Calculated properties

LAK on r2SCAN geometries predicts that an O vacancy holding two H (charge +1; as two H on metals; the missing O was bonded to 2 In, 1 Ga and 1 Zn; nearest metals Ga at 1.7 Å, Zn at 2.0 Å, In at 2.6 Å, In at 2.9 Å and Ga at 3.1 Å) in a-InGaZnO4 at a low density of 5.53 g/cm³ (remark: not checked against measurements; a learned potential made the glass; the structure isn't a minimum in HSE06; this form is never the stable one in HSE06) has a second-moment width √M2 of the full In, Ga and H ESR hyperfine envelope of 18.3 mT, a standard deviation of the full EPR spectrum due to In, Ga and H hyperfine splittings excluding the largest-contributing nucleus of 8.5 mT and a spin PR (fraction of the ~170-atom supercell) of 0.021. LAK on r2SCAN geometries gives an O vacancy holding one H (charge 0; as H on metal; the missing O was bonded to 1 In and 2 Ga; nearest metals Ga at 1.8 Å, In at 2.1 Å, Ga at 2.7 Å, Ga at 3.5 Å and Ga at 3.6 Å) in amorphous InGaO_x (In/Ga = 1/5) (remark: not checked against measurements; a learned potential made the glass; it may ionize in a larger cell; this form is never the stable one in HSE06) a second-moment width √M2 of the full In, Ga and H ESR hyperfine envelope of 532.9 mT, a standard deviation of the full EPR spectrum due to In, Ga and H hyperfine splittings excluding the largest-contributing nucleus of 32.9 mT and a spin PR (fraction of the ~180-atom supercell) of 0.043. r2SCAN predicts that an O vacancy holding one H (charge 0; as H on metal; the missing O was bonded to 2 In, 1 Ga and 1 Zn; nearest metals In at 1.7 Å, In at 1.8 Å, Ga at 2.5 Å, Zn at 2.6 Å and Zn at 3.2 Å) in amorphous mixed oxide of indium, gallium and zinc in the atomic proportions 2:1:3 (remark: not checked against measurements; a learned potential made the glass; this form is never the stable one in HSE06) has a second-moment width √M2 of the full In, Ga and H ESR hyperfine envelope of 264.2 mT, a standard deviation of the full EPR spectrum due to In, Ga and H hyperfine splittings excluding the largest-contributing nucleus of 145.6 mT and a spin PR (fraction of the ~160-atom supercell) of 0.061. HSE06 on r2SCAN geometries gives an O vacancy (charge +1; the missing O was bonded to 2 Ga and 1 Zn; nearest metals Zn at 1.9 Å, Ga at 2.1 Å, Ga at 2.3 Å, Ga at 3.2 Å and Zn at 3.2 Å) in amorphous GaZnO_x (Ga/Zn = 1/1) (remark: not checked against measurements; a learned potential made the glass; it may ionize in a larger cell; this form is never the stable one in HSE06) a second-moment width √M2 of the full In, Ga and H ESR hyperfine envelope of 6.7 mT, a standard deviation of the full EPR spectrum due to In, Ga and H hyperfine splittings excluding the largest-contributing nucleus of 5.6 mT and a spin PR (fraction of the ~160-atom supercell) of 0.048. HSE06 on r2SCAN geometries predicts that an O vacancy holding two H (charge +1; as two H on metals; the missing O was bonded to 3 Ga and 1 Zn; nearest metals Ga at 1.8 Å, Ga at 2.0 Å, Ga at 2.4 Å, Zn at 2.5 Å and Ga at 3.5 Å) in amorphous mixed oxide of indium, gallium and zinc in the atomic proportions 1:4:1 (remark: not checked against measurements; a learned potential made the glass; the structure isn't a minimum in HSE06; this form is never the stable one in HSE06) has a second-moment width √M2 of the full In, Ga and H ESR hyperfine envelope of 19.9 mT, a standard deviation of the full EPR spectrum due to In, Ga and H hyperfine splittings excluding the largest-contributing nucleus of 1.6 mT and a spin PR (fraction of the ~170-atom supercell) of 0.025.